With MS0, we obtain for Mg5Ag6Al (Immm) (on the lattice of Mg5Ag6In) a density of states within about 0.4 eV of the Fermi energy of 0.265 states/eV per atom.
With MACE-MPA-0 (machine-learned potential), we obtain for TlAgMnSnCl₆ (#146) an elastic stiffness coefficient c44 of 6.25 GPa, a ν_H of 0.385, a longitudinal wave velocity of the polycrystalline aggregate of 3.066 km s⁻¹, an isotropic aggregate V_S of 1.325 km s⁻¹ and a Debye temperature (elastic) of 147.2 K.
Calculations on Li2SnBr6 (P-31m) with r2SCAN+D3(BJ) yield a lowest optical phonon frequency at Γ (imaginary shown as negative) of 60.84 cm^-1.
Calculations on V₆RhPd (#200) with rev-vdW-DF2 yield a density of states within about 0.2 eV of the Fermi energy of 1.176 states/eV per atom.
With EAM (force field), we obtain for CoPd₃Ni₄ (#139) an isotropic shear modulus μ (Hill approximation) of 52.05 GPa, a VRH Young's modulus of 140.4 GPa, an elastic stiffness coefficient c11 of 192.2 GPa, an elastic stiffness coefficient c12 of 133.4 GPa, an elastic stiffness coefficient c13 of 136.7 GPa and an elastic stiffness coefficient c33 of 190.5 GPa.
Calculations on C₆H₈I₄Hg₂N₂ (#2) (at 4 GPa) with r2SCAN+D3(BJ) yield a first-shell C bond distance (max.) of 1.474 Å and a volumetric change of -18.08 %.
With CHGNet 0.3.0 (machine-learned potential), we obtain for Pu4As3P (Pm-3m) (+1.5% biaxial strain in the (001) plane) a mean atomic volume of 25 Å3/atom.
Calculations on Ca4Co3Ir3Pb2 (R-3m) (+1% biaxial strain in the (0001) plane) with r²SCAN yield a net spin moment of 0.4 μ_B/atom.
With MACE-MPA-0 (machine-learned potential), we obtain for MgHfRh₄Zn₂ (#107) a mean atomic volume of 15 Å3/atom.
With HSE, we obtain for Ag₂NiGeSe₄ (#82) (spins alternating (001) planes) a net spin moment of 0.0 μ_B/atom.
With LDA+SOC, we obtain for He (#229) an electron band mass of 1.25 mₑ.
Calculations on ZrIn₃ (#139) with SevenNet-0 (machine-learned potential) yield a mean atomic volume of 23 Å3/atom.